Simulation summary

When the Ag2SO4(011) [Fddd]/BAs(110) [F-43m] interface is calculated with r2SCAN+rVV10, the work of separation is 1.12 J/m^2, the minimum atom–atom distance between film and substrate is 1.48 angstrom and the interface dipole (ID) is -0.182 eV.